According to PET-OMat-S (machine-learned potential), CoNiGeSi in P4mm (+3% biaxial strain parallel to (100), zero out-of-plane strain) has a strain energy of 22.71 meV/atom and an average in-plane stress (tensile positive) of 9.240 GPa.